Computed values

LAK run on K₂GeBr₆ [P2₁/c] (remark: doubtful: it includes the strain energy of another functional's geometry) finished: ΔE (vs. P4/mnc phase) = -2.10 meV/atom